| compound | method | energy relative to the fluorite phase [meV atom⁻¹] |
|---|---|---|
| monoclinic zirconium(IV) oxide | SevenNet-0 (machine-learned potential) | -66.20 |